An O atom (neighbours Ga at 1.83 Å (which has 4 O), Ga at 1.84 Å (4 O), Zn at 2.03 Å (4 O)) in a-InGaZnO4 at a low density of 4.75 g/cm³ (defect-free, melt-quenched sample 2) was studied in r2SCAN ΔSCF (remark: not checked against measurements; a learned potential made the glass), where its XPS chemical shift ΔEb of the O 1s level relative to its mean in the defect-free film equals 0.62 eV.